Simulation summary

formula & case & theory & remark & maximum cross-section σ$_{max}$ of the 1st of 2 O K-edge absorption peaks [Mb] & O K-edge absorption cross section at the 2nd of 2 peaks [Mb] \\
\hline
amorphous InGaZnO$_{4}$ & O atom (neighbours Ga at 1.81 Å (which has 4 O), Ga at 1.86 Å (4 O), In at 2.23 Å (6 O); 2.62 Å from the defect) at an O vacancy (charge +2; the missing O was bonded to 1 In, 1 Ga and 2 Zn; nearest metals Zn at 1.9 Å, Ga at 2.1 Å, Zn at 2.5 Å, In at 3.0 Å and Ga at 3.1 Å), convolved with a 1 eV broadening function, energies calibrated on the observed peak of ZnO & LAK with a full core hole on r2SCAN geometries & not checked against measurements; a learned potential made the glass & 1.10 & 0.51 \\